| compound | symmetry | theory | result |
|---|---|---|---|
| Sc3HfZr2Ir6 | C2/m | DFT (r2SCAN) | mean interatomic distance between hafnium and its 14 nearest neighbouring atoms 3.002 angstrom; mean interatomic distance between zirconium and its 14 nearest neighbouring atoms 3.009 angstrom |
| HfTi2V6Mn3 | Immm | DFT (r2SCAN) | mean interatomic distance between hafnium and its 14 nearest neighbouring atoms 2.816 angstrom |
| HfNb5Pd2 | Immm | DFT (r2SCAN) | mean interatomic distance between hafnium and its 14 nearest neighbouring atoms 3.087 angstrom |